| formula | case | theory | remark | result |
|---|---|---|---|---|
| non-crystalline HfO2 carrying 6.7 OH per nm² of surface | C atom (in CH3; bonded to 3 H, and to O of the surface) of reacted CH2 (turned into CH3 (with H from the slab, on O)), areal coverage of 0.84 per square nanometer | HSE06 ΔSCF on r²SCAN+rVV10 geometries | its lab check passed, but had no case like this; one small patch, and a learned potential made the glass; other products may be lower | E_B(C 1s) (adsorbate-free surface E_vac = 0, calibrated to one experimental line) 290.59 eV |
| dried amorphous SiO2 surface with strained, exposed Si and a free OH density of 1.4 nm⁻² | C atom (bonded to 3 H and C) of intact adsorbed Si(nPr)(OMe)3, areal coverage of 0.69 per square nanometer | r²SCAN ΔSCF on r²SCAN+rVV10 geometries | its lab check passed, but had no case like this; one small patch, and a learned potential made the glass; the surface is metastable, as it has a lower form | E_B(C 1s) (adsorbate-free surface E_vac = 0, calibrated to one experimental line) 291.01 eV |
| hydroxylated α-Al2O3(0001) surface with 15.3 bridging OH groups per nm² | C atom (in C8H11O2Si; bonded to 3 H and O; one of 2 alike) of the adsorbed product of the step O-H* + SiPh(OMe)3 → O-SiPh(OMe)2* + MeOH, areal coverage of 0.73 per square nanometer | PBEsol ΔSCF on r²SCAN+rVV10 geometries | its lab check passed, but had no case like this; the product may have lower forms | E_B(C 1s) (adsorbate-free surface E_vac = 0, calibrated to one experimental line) 291.11 eV |
| clean anatase TiO2(101) surface | C atom (in C3H9Si; bonded to 3 H and Si; one of 3 alike) of the adsorbed product of the step SiMe3(NMe2) → SiMe3* + NMe2*, areal coverage of 0.86 per square nanometer | HSE06 ΔSCF on r²SCAN+rVV10 geometries | its lab check passed, but had no case like this; the product may have lower forms | E_B(C 1s) (adsorbate-free surface E_vac = 0, calibrated to one experimental line) 289.62 eV |
| bare (110)-oriented molybdenum surface | C atom (in C4H12NSi; bonded to 3 H and Si; C-Si 1.90 Å) of reacted SiMe3(NMe2) (split into C4H12NSi (on Mo) and CH3 (on Mo)), areal coverage of 0.89 per square nanometer | r²SCAN ΔSCF on r²SCAN+rVV10 geometries | its lab check passed, but had no case like this; other products may be lower | C 1s BE (vs. E_F, one-point calibration to experiment) 284.21 eV |
| bare (110)-oriented tungsten surface | C atom (in C2H6N; bonded to 3 H and N; one of 2 alike) of reacted Ta(NMe2)5 (split into C8H24N4Ta (on W) and C2H6N (on W)), areal coverage of 0.88 per square nanometer | r²SCAN ΔSCF on r²SCAN+rVV10 geometries | its lab check passed, but had no case like this; other products may be lower | C 1s BE (vs. E_F, one-point calibration to experiment) 285.65 eV |
| (111) surface of iridium with 25% of its fcc hollows occupied by oxygen in a 2×2 superstructure | C atom (in C10H28N5Ta; bonded to 3 H and N; one of 9 alike) of reacted Ta(NMe2)5 (split into C10H28N5Ta (on Ir and O) and 2 × H (on Ir)), areal coverage of 0.98 per square nanometer | RPBE ΔSCF on r²SCAN+rVV10 geometries | its lab check passed, but had no case like this; other products may be lower | C 1s BE (vs. E_F, one-point calibration to experiment) 285.64 eV |
| AlN(0001), with NH2 on three in four of the top Al atoms and NH3 on the rest | C atom (bonded to 3 H and Al; one of 2 alike) of intact adsorbed AlMe2Cl, coverage 1.00 per nm² | HSE06 ΔSCF on r²SCAN+rVV10 geometries | its lab check passed, but had no case like this; the slab has an unscreened polarization field; the slab's own field lowers the top's lines by roughly 0.55 eV against the substrate's | E_B(C 1s) (adsorbate-free surface E_vac = 0, calibrated to one experimental line) 287.09 eV |
| Ru(0001) with one hcp-bound O atom per four top-layer Ru atoms (2×2 periodicity) | C atom (bonded to 3 H and Si; C-Si 1.89 Å) of intact adsorbed SiMe3(NEt2), areal coverage of 0.99 per square nanometer | RPBE ΔSCF on r²SCAN+rVV10 geometries | its lab check passed, but had no case like this | C 1s BE (vs. E_F, one-point calibration to experiment) 283.64 eV |
| Si(100)-(2×1) with every dimer capped by one OH and one H, the OH groups aligned on one side of the row | C atom (in C12H33HfN4; bonded to 2 H, N and C; C-N 1.48 Å, C-C 1.51 Å) of reacted Hf(NEtMe)4 (turned into C12H33HfN4 (with H from the slab, on O)), areal coverage of 0.42 per square nanometer | PBEsol ΔSCF on r²SCAN+rVV10 geometries | its lab check passed, but had no case like this; other products may be lower | E_B(C 1s) (adsorbate-free surface E_vac = 0, calibrated to one experimental line) 290.59 eV |